Computed values

LAK ΔSCF on r²SCAN geometries run on a-In–Ga–Zn–O with cation ratio In:Ga:Zn = 2:3:1, Ga atom (neighbours O at 1.84, 1.85, 2.06 and 2.09 Å; H at 1.60 Å; nearest metal Zn at 2.98 Å; 1.6 Å from the defect) at an O vacancy holding one H (charge -1; as H on metal; the missing O was bonded to 3 In and 1 Ga; nearest metals Ga at 2.0 Å, In at 2.3 Å, In at 2.3 Å, In at 2.4 Å and Ga at 2.8 Å) (remark: not checked against measurements; a learned potential made the glass; it may ionize in a larger cell; metals trap two of the electrons, and in HSE06 such forms are almost never as stable as charge +1; includes a lasting rearrangement of the glass; without the cell's charged background, about 0.2 eV higher per unit of positive charge) finished: Ga 2p BE shift vs. mean Ga BE of the defect-free film = -0.44 eV
LAK ΔSCF on r²SCAN geometries run on a-In–Ga–Zn–O with cation ratio In:Ga:Zn = 1:3:2, Ga atom (with a share of the trapped electrons; neighbours O at 1.91, 1.91 and 1.98 Å; nearest metal In at 2.68 Å; 2.96 Å from the defect) at interstitial H (charge -1; as a hydroxyl; nearest metals Ga at 2.4 Å, Zn at 2.4 Å, In at 2.7 Å, Ga at 3.0 Å and Ga at 3.0 Å) (remark: not checked against measurements; a learned potential made the glass; metals trap two of the electrons, and in HSE06 such forms are almost never as stable as charge +1; without the cell's charged background, about 0.2 eV higher per unit of positive charge) finished: Ga 2p BE shift vs. mean Ga BE of the defect-free film = -0.73 eV
HSE06 ΔSCF on r²SCAN geometries run on a-GaZnO (Ga:Zn = 2:1), metal atom (of those within 4 Å) whose 1s level changes most at interstitial H (charge +1) (remark: not checked against measurements; a learned potential made the glass; without the cell's charged background, about 0.2 eV higher per unit of positive charge; some sites include a lasting rearrangement of the glass) finished: Ga 2p ⟨ΔEb⟩ over 19 Ga sites (zero at the mean Ga binding energy of the film without defects) = 0.20 eV, Ga 2p CLS (min. of 19 Ga sites, site BE minus average Ga BE in the defect-free film) = -0.54 eV, Ga 2p BE shift vs. the defect-free film's Ga mean (highest of 19 sites occupied by Ga) = 0.78 eV, mean Ga 2p binding energy of the 14 sites bound to 4 O minus that of all Ga atoms in the defect-free film = 0.25 eV, mean Ga 2p binding energy of the 4 sites bound to 5 O minus that of all Ga atoms in the defect-free film = 0.24 eV, Zn 2p ⟨ΔEb⟩ over 13 Zn sites (zero at the mean Zn binding energy of the film without defects) = 0.26 eV
r²SCAN ΔSCF run on a-GaZnO (Ga:Zn = 1:5), Ga atom (neighbours O at 1.87, 1.90, 1.91, 1.92 and 2.30 Å; nearest metal Zn at 2.75 Å), defect-free, melt-quenched sample 7 (remark: not checked against measurements; a learned potential made the glass) finished: Ga 2p BE shift vs. mean Ga BE of the defect-free film = 0.19 eV
r²SCAN ΔSCF run on monoclinic ZrO2 (space group P21/c), Cl on O's site next to Ga on Zr's site, charge -2, on the O site with 3 Zr at 2.05 to 2.16 Å, atom: Ga with 3 O at 1.89 to 2.24 Å, 1 Cl at 2.54 Å and 1 Zr at 2.87 Å, part of the defect (remark: such values missed their lab check, which had only other elements) finished: ΔEB(Ga 2p) relative to Ga_Zr (q = -1) = -1.14 eV, initial-state contribution to the Ga 2p core-level shift relative to substitutional Ga on the Zr site in charge state -1 = -0.54 eV, final-state contribution to the Ga 2p core-level shift relative to Ga on the Zr site in charge state -1 = -0.60 eV
LAK ΔSCF on r²SCAN geometries run on amorphous In-Ga-Zn oxide (In:Ga:Zn = 3:2:1), Ga atom (neighbours O at 1.84, 1.84 and 1.85 Å; H at 1.63 Å; nearest metal In at 3.04 Å; 1.63 Å from the defect) at an O vacancy holding one H (charge +1; as H on metal; the missing O was bonded to 1 In, 2 Ga and 1 Zn; nearest metals Ga at 1.9 Å, In at 2.4 Å, Zn at 2.5 Å, Ga at 2.6 Å and Ga at 3.5 Å) (remark: not checked against measurements; a learned potential made the glass; without the cell's charged background, about 0.2 eV higher per unit of positive charge) finished: Ga 2p BE shift vs. mean Ga BE of the defect-free film = 0.36 eV
HSE06 ΔSCF run on Al2O3-on-GaN heterostructure with (0001) substrate orientation, Ga atom (bonded to 4 N at 1.92 to 2.10 Å; 4.6 Å from the defect's centre; 1.5 Å into the GaN from the interface at the Ga face (0001) of GaN) at a Ga vacancy (charge -3; 6.1 Å into the GaN from the interface at the Ga face (0001) of GaN) in a stack (remark: atoms' shifts narrowly missed their lab check; one small model of the interface; the glass has partly ordered) finished: Ga 2p BE shift (reference: mean line position inside defect-free GaN) = -0.76 eV
PBEsol ΔSCF on HSE06 geometries run on a-Al2O3 on a-In3GaZn2O8, Ga atom (bonded to 4 O at 1.80 to 1.91 Å; 2.5 Å from the defect's centre; 0.5 Å into the amorphous In3GaZn2O8 from the interface) at an O vacancy with added F (charge +1; 1.8 Å into the amorphous Al2O3 from the interface) in a stack (remark: atoms' shifts narrowly missed their lab check; one small model of the interface; includes a wider rearrangement of the stack) finished: ΔBE (Ga 2p, same atom, with defect minus without) = 0.28 eV, Ga 2p ΔBE, initial-state part (with defect minus without, same atom) = 0.29 eV, final-state component of the Ga 2p CLS vs. the same atom in the defect-free cell = -0.01 eV
r²SCAN ΔSCF run on amorphous In-Ga oxide (In:Ga = 1:2), Ga atom (neighbours O at 1.79, 1.89 and 1.90 Å; H at 1.53 Å; nearest metal Ga at 3.06 Å; 1.53 Å from the defect) at interstitial H (charge -1; as H on metal; nearest metals Ga at 1.5 Å, Ga at 1.9 Å, Ga at 2.8 Å, In at 3.0 Å and Ga at 3.1 Å) (remark: not checked against measurements; a learned potential made the glass; usually not the lowest form at this charge; without the cell's charged background, about 0.2 eV higher per unit of positive charge) finished: Ga 2p BE shift vs. mean Ga BE of the defect-free film = 0.05 eV
LAK ΔSCF on r²SCAN geometries run on a-InGaO (In:Ga = 1:5), Ga atom (with a share of the trapped electrons; neighbours O at 1.89, 1.89 and 1.92 Å; nearest metal Ga at 2.45 Å; 2.78 Å from the defect) at interstitial H (charge -1; as a hydroxyl; nearest metals Ga at 2.3 Å, Ga at 2.8 Å, Ga at 2.8 Å, Ga at 2.8 Å and Ga at 3.2 Å) (remark: not checked against measurements; a learned potential made the glass; the structure isn't a minimum in HSE06; metals trap two of the electrons, and in HSE06 such forms are almost never as stable as charge +1; without the cell's charged background, about 0.2 eV higher per unit of positive charge) finished: Ga 2p BE shift vs. mean Ga BE of the defect-free film = -0.97 eV
r²SCAN ΔSCF run on a-GaZnO (Ga:Zn = 1:1), Ga atom (neighbours O at 1.79, 1.85, 1.86 and 1.94 Å; nearest metal Zn at 3.01 Å), defect-free, melt-quenched sample 6 (remark: not checked against measurements; a learned potential made the glass) finished: Ga 2p BE shift vs. mean Ga BE of the defect-free film = -0.06 eV
LAK ΔSCF on r²SCAN geometries run on Ga2O3 in the amorphous state, Ga atom (with a share of the trapped electrons; neighbours O at 1.90, 1.94 and 1.96 Å; nearest metal Ga at 2.45 Å; 2.54 Å from the defect) at interstitial H (charge -1; as a hydroxyl; nearest metals Ga at 2.4 Å, Ga at 2.5 Å, Ga at 2.7 Å, Ga at 2.9 Å and Ga at 3.2 Å) (remark: not checked against measurements; a learned potential made the glass; metals trap two of the electrons; includes a lasting rearrangement of the glass; without the cell's charged background, about 0.2 eV higher per unit of positive charge) finished: Ga 2p BE shift vs. mean Ga BE of the defect-free film = -0.45 eV
LAK ΔSCF on r²SCAN geometries run on a-InGaO (In:Ga = 2:1), Ga atom (neighbours O at 1.83, 1.85 and 1.90 Å; H at 1.58 Å; nearest metal Ga at 3.01 Å; 1.58 Å from the defect) at an O vacancy holding two H (charge 0; as two H on metals; the missing O was bonded to 2 In and 2 Ga; nearest metals Ga at 2.0 Å, Ga at 2.0 Å, In at 2.6 Å, In at 2.6 Å and Ga at 3.5 Å) (remark: not checked against measurements; a learned potential made the glass) finished: Ga 2p BE shift vs. mean Ga BE of the defect-free film = 0.21 eV
HSE06 ΔSCF on r²SCAN geometries run on sapphire (aluminum oxide), Ga–Zn defect pair (Ga(Al)–Zn(Al)), charge -1, atom: Ga with 6 O at 1.87 to 2.11 Å, part of the defect (remark: such values missed their lab check, which had only other elements) finished: ΔEB(Ga 2p) relative to Ga_Al (q = 0) = -0.51 eV
HSE06 ΔSCF run on Al2O3 film on the Ga-terminated GaAs(001) substrate, Ga atom (bonded to 1 O at 2.08 Å and 2 As at 2.62 to 2.66 Å; 0.0 Å from the defect's centre; 0.1 Å into the GaAs from the interface) at a Ga dangling bond (backed by two As and one O) (charge -1; 0.1 Å into the GaAs from the interface) in a stack (remark: atoms' shifts narrowly missed their lab check; one small model of the interface) finished: ΔBE (Ga 2p, same atom, with defect minus without) = -1.11 eV
r²SCAN ΔSCF run on a-GaZnO (Ga:Zn = 5:1), Ga atom (with a share of the trapped electrons; neighbours O at 1.87, 1.97 and 2.02 Å; nearest metal Ga at 2.54 Å; 1.78 Å from the defect) at an O vacancy holding one H (charge -1; as H on metal; the missing O was bonded to 2 Ga and 1 Zn; nearest metals Ga at 1.4 Å, Ga at 1.8 Å, Zn at 2.8 Å, Ga at 3.2 Å and Ga at 3.3 Å) (remark: not checked against measurements; a learned potential made the glass; metals trap two of the electrons; without the cell's charged background, about 0.2 eV higher per unit of positive charge) finished: Ga 2p BE shift vs. mean Ga BE of the defect-free film = -0.45 eV
PBEsol ΔSCF on r²SCAN geometries run on CuAu-type In0.5Ga0.5As, Ga-site Pd, In and Ga in alternate (001) planes (the real alloy is mostly random), charge -1, atom: Ga with 4 As at 2.42 to 2.49 Å, 4.3 Å from the defect (remark: such values missed their lab check, which had only other elements; one k-point can split like atoms by about 0.3 eV) finished: Ga 2p core-electron binding energy shift (ΔCEBE) relative to the pristine lattice = -0.38 eV
HSE06 ΔSCF on r²SCAN geometries run on amorphous In-Ga-Zn oxide (In:Ga:Zn = 1:4:1), Ga atom (with a share of the trapped electrons; neighbours O at 1.88, 1.89 and 1.93 Å; nearest metal Ga at 2.60 Å; 1.42 Å from the defect) at an O vacancy (charge 0; the missing O was bonded to 3 Ga; nearest metals Ga at 1.4 Å, Ga at 1.7 Å, Ga at 2.4 Å, Ga at 3.5 Å and In at 3.6 Å) (remark: not checked against measurements; a learned potential made the glass) finished: Ga 2p BE shift vs. mean Ga BE of the defect-free film = -0.52 eV
r²SCAN ΔSCF run on amorphous InGaZnO4 of low density (5.53 g/cm³), metal with a share of the trapped electrons at an O vacancy (charge 0) (remark: not checked against measurements; a learned potential made the glass; some sites may ionize in a larger cell; some sites include a lasting rearrangement of the glass) finished: Ga 2p ⟨ΔEb⟩ over 23 Ga sites (zero at the mean Ga binding energy of the film without defects) = -0.50 eV, Ga 2p CLS (min. of 23 Ga sites, site BE minus average Ga BE in the defect-free film) = -1.22 eV, Ga 2p BE shift vs. the defect-free film's Ga mean (highest of 23 sites occupied by Ga) = 0.27 eV, intersite spread in the chemical shift of the Ga 2p photoelectron binding energy (1σ, restricted to the 23 sites where that atom is Ga) = 0.33 eV, In 3d ⟨ΔEb⟩ over 26 In sites (zero at the mean In binding energy of the film without defects) = -0.30 eV, In 3d CLS (min. of 26 In sites, site BE minus average In BE in the defect-free film) = -1.34 eV
HSE06 ΔSCF on r²SCAN geometries run on a-InGaO (In:Ga = 1:1), Ga atom (with a share of the trapped electrons; neighbours O at 1.91, 1.95 and 2.02 Å; nearest metal In at 2.67 Å; 4.46 Å from the defect) at interstitial H (charge -1; as a hydroxyl; nearest metals Ga at 2.3 Å, Ga at 2.5 Å, In at 2.5 Å, In at 3.2 Å and In at 3.2 Å) (remark: not checked against measurements; a learned potential made the glass; metals trap two of the electrons, and in HSE06 such forms are almost never as stable as charge +1; includes a lasting rearrangement of the glass; without the cell's charged background, about 0.2 eV higher per unit of positive charge) finished: Ga 2p BE shift vs. mean Ga BE of the defect-free film = -0.52 eV
r²SCAN ΔSCF on HSE06 geometries run on amorphous Al2O3 on amorphous InGa3Zn2O8, Ga atom (bonded to 4 O at 1.80 to 1.87 Å; 2.0 Å from the defect's centre; 5.2 Å into the amorphous InGa3Zn2O8 from the interface) at an O vacancy (charge +2; 6.5 Å into the amorphous InGa3Zn2O8 from the interface) in a stack (remark: atoms' shifts narrowly missed their lab check; one small model of the interface; includes a wider rearrangement of the stack; atoms move off their sites) finished: ΔBE (Ga 2p, same atom, with defect minus without) = 1.06 eV
r²SCAN ΔSCF on HSE06 geometries run on SiO2/GaN system (polar GaN orientations), Ga atom (bonded to 2 O at 1.78 to 2.04 Å and 2 N at 1.91 to 1.92 Å; 2.0 Å from the defect's centre; 0.7 Å into the GaN from the interface at the Ga face (0001) of GaN) at an N vacancy (charge 0; spin moment 1 μB; 1.3 Å into the GaN from the interface at the Ga face (0001) of GaN) in a stack (remark: atoms' shifts narrowly missed their lab check; one small model of the interface; the mean of any spin-split line; atoms move off their sites) finished: ΔBE (Ga 2p, same atom, with defect minus without) = 0.35 eV
HSE06 ΔSCF on r²SCAN geometries run on amorphous In-Ga-Zn oxide (In:Ga:Zn = 5:1:3), Ga atom (with a share of the trapped electrons; neighbours O at 1.81, 1.86 and 1.89 Å; nearest metal In at 2.66 Å; 2.52 Å from the defect) at an O vacancy holding one H (charge -1; as H on metal; the missing O was bonded to 1 In, 1 Ga and 1 Zn; nearest metals Zn at 1.5 Å, In at 2.1 Å, Ga at 2.5 Å, Zn at 3.3 Å and Zn at 3.4 Å) (remark: not checked against measurements; a learned potential made the glass; it may ionize in a larger cell; metals trap two of the electrons, and in HSE06 such forms are almost never as stable as charge +1; without the cell's charged background, about 0.2 eV higher per unit of positive charge) finished: Ga 2p BE shift vs. mean Ga BE of the defect-free film = -0.78 eV
r²SCAN ΔSCF on HSE06 geometries run on Si3N4 on the polar faces of Al0.25Ga0.75N, Ga atom (bonded to 1 H at 1.92 Å and 4 N at 1.96 to 2.02 Å; bonded to the added H; 5.8 Å into the Al0.25Ga0.75N from the interface at the metal face (0001) of Al0.25Ga0.75N) at interstitial H (charge -1; 5.1 Å into the Al0.25Ga0.75N from the interface at the metal face (0001) of Al0.25Ga0.75N) in a stack (remark: atoms' shifts narrowly missed their lab check; one small model of the interface) finished: ΔBE (Ga 2p, same atom, with defect minus without) = -0.66 eV